Simulation summary

Sc3S4 (I4/mmm), +1.6% biaxial strain in the (100) plane, other dimensions held / DFT (PBEsol) / EPC constant λ 0.268 / electron mean free path λ (300 K) 8.902 nm